compound & system & theory & remark & result \\
\hline
amorphous Al2O3 with 7.2 OH per 100 Å² of surface & reaction [C2H3O2]* + MoCp2H2 → H* + [C2H3O2]MoH(C5H5)2* (MoCp2H2 = bis(cyclopentadienyl)dihydridomolybdenum) at a full inhibitor layer of acetic acid (bound by AcOH + OH* → C2H3O2* + H2O; 5.4 per nm²), surface cell area 1.11 nm² & ωB97M-V//r²SCAN+rVV10 & not checked against measurements; a higher saddle may lie on the way; an unconfirmed saddle; one patch of a glass that a learned potential made; other bonds change too; the reference layer relaxed to a lower form; the slab has a lower form & transition-state energy referenced to the reactants at infinite separation 2.60 eV; reaction barrier from the adsorbed state 3.34 eV \\
amorphous SiO2 with 4.1 OH per 100 Å² of surface & reaction [C4H9O3P]H* + Hf(MeCp)2Me(OMe) → [C4H9O3P]Hf(MeCp)2(OMe)* + CH4 (Hf(MeCp)2Me(OMe) = methoxo(methyl)bis(methylcyclopentadienyl)hafnium) at a full inhibitor layer of butylphosphonic acid (bound by BuPO3H2 + OH* → PC4H10O3* + H2O; 3.4 per nm²), surface cell area 1.45 nm² & HSE06-D3(BJ)//r²SCAN+rVV10 & not checked against measurements; one patch of a glass that a learned potential made; the slab has a lower form; the top may be a constrained point on the way into the layer & transition-state energy referenced to the reactants at infinite separation 0.58 eV \\